Computed values

Within optB88-vdW, monoclinic SnGe5 (P21/m) is found to have a density of states within about 0.4 eV of the Fermi level of 0.077 states/eV per atom.
The (110) surface of cubic GaCuLaCa (F-43m) (7.7 Å slab) was studied in r2SCAN meta-GGA, where its surface energy equals 0.85 J/m2.
Within TASK, ZrVS2Se2 (P2/m) is found to have a net moment of 0.17 μB/atom.
Within r2SCAN meta-GGA, copper substituting for zinc in tetragonal SnZn2La5 (I4/mcm) (1-in-8 replacement) is found to have a density of states within about 0.4 eV of the Fermi level of 1.089 states/eV per atom.
Within r2SCAN meta-GGA, the (11-20) surface of SnGeSeTe (R3m) (10.5 Å film) is found to have an ionization energy of 4.78 eV.
tetragonal Au3AgY2Mg2 (I4mm) was studied in r2SCAN meta-GGA, where its bulk modulus equals 79 GPa.
Within DFT-LDA, a neutral Al vacancy in Ga4Al3Sb7 (R3) (28-atom cell, from the pure elements) (remark: doubtful: it includes the strain energy of another functional's geometry) is found to have a defect formation energy of 2.60 eV.
A (001)-oriented slab of Ga2Ni2Sr (slab thickness of about 9 Å, indexed in the ordered cell, Ni atoms nearest the surface replaced with Pt) was studied in HSE06 hybrid DFT, where its computed band gap equals 0.00 eV.